- LiNaKP$_{7}$ [P$\bar{1}$, #2]: r2SCAN ΔH$_{f}$ -0.44 eV per atom
- CrLi$_{2}$F$_{4}$ [C2/m, #12]: r²SCAN+U ΔH$_{f}$ -2.85 eV per atom